At the optB88-vdW//rev-vdW-DF2 level, Co(Me-amd)2 adsorbed on Co/Si-terminated CoSi(100) precovered with 2.6 N(CH3)2 per nm² (1.56 nm² cell, Me-amd: N,N'-dimethylacetamidinate) (remark: the same calculation in rev-vdW-DF2 missed its lab check on clean surfaces) shows a binding energy to the surface (negative if bound) of -2.89 eV and an adsorption energy relative to that on the clean surface (positive = destabilized) of 2.00 eV.
According to rev-vdW-DF2, BH3 on Rh(111) with 1.3 hfac nm⁻² preadsorbed (1.57 nm² cell, hfac: hexafluoroacetylacetonate) (remark: this method missed its lab check on clean surfaces) has a binding energy to the surface (negative if bound) of -2.72 eV.
According to rev-vdW-DF2, CH3I(ads) on HfSi(210) (Si-term., b < c < a) (remark: this method missed its lab check) has a binding energy to the surface (negative if bound) of -0.99 eV and a formation energy referenced to gas-phase CH4, HI and H2 of -0.33 eV.
At the HSE06-D3//r2SCAN+rVV10 level, CoCp(CO)2 adsorbed on Si(111), with one Cl on each top Si atom (intact molecule, surface coverage 0.87 nm^-2) (remark: not checked against measurements) shows a ΔE_ads (negative means binding) of -0.45 eV.
At the rev-vdW-DF2 level, atomic I adsorbed on Si-terminated NbSi2(10-12) precovered with 13.7 Si per nm² (lateral cell area: 1.53 nm²) (remark: this method missed its lab check on clean surfaces; the surface itself rearranges; the layer has a lower arrangement that the search missed) shows a binding energy to the surface (negative if bound) of -2.63 eV and an adsorption energy relative to that on the clean surface (positive = destabilized) of 0.19 eV.
At the r2SCAN+rVV10 level, clean alpha-phase Al2O3(1-102) substrate after O2 adsorption (intact molecule, surface coverage 0.82 nm^-2) (remark: not checked against measurements) shows a ΔE_ads (negative means binding) of -0.31 eV.
At the rev-vdW-DF2 level, RuCl4 on O-precovered Ru(0001) (9.8 O/nm²) (lateral cell area: 1.02 nm²) (remark: this method missed its lab check on clean surfaces) shows a binding energy to the surface (negative if bound) of -2.60 eV.
At the optB88-vdW//rev-vdW-DF2 level, AlH3(N(CH3)3) adsorbed on Al/Ni-terminated NiAl(110) precovered with 3.0 (EtCp) per nm² (lateral cell area: 1.64 nm²) (remark: the same calculation in rev-vdW-DF2 missed its lab check on clean surfaces) shows a binding energy to the surface (negative if bound) of -1.16 eV.
At the r2SCAN+rVV10//rev-vdW-DF2 level, SiH4 adsorbed on Ru/Si-terminated CsCl-type RuSi(110) precovered with 2.1 tmm per nm² (0.97 nm² cell, tmm: trimethylenemethane) (remark: the same calculation in rev-vdW-DF2 missed its lab check on clean surfaces; it may split as it lands) shows a binding energy to the surface (negative if bound) of -1.78 eV.
According to optB88-vdW//rev-vdW-DF2, AlH3(N(CH3)3) adsorbate on Ir(111) predosed with 6.8 Cl per square nanometre (lateral cell area: 1.03 nm²) (remark: the same calculation in rev-vdW-DF2 missed its lab check on clean surfaces; an adsorbed state may be short-lived; it may split as it lands) has a binding energy to the surface (negative if bound) of -4.74 eV.
According to r2SCAN+rVV10, SiHCl3 adsorbate on bixbyite Y2O3(111) bearing 3.1 bridging F per nm² from fluorination (intact molecule, surface coverage 0.52 nm^-2) (remark: not checked against measurements; at best metastable, as a reacted form is lower in r2SCAN+rVV10) has a ΔE_ads (negative means binding) of -2.00 eV.
According to ωB97M-V//r2SCAN+rVV10, clean GaP(110) with adsorbed BCl3 (intact molecule, surface coverage 0.80 nm^-2) (remark: the same calculation in r2SCAN+rVV10 missed its lab check) has a ΔE_ads (negative means binding) of -1.46 eV.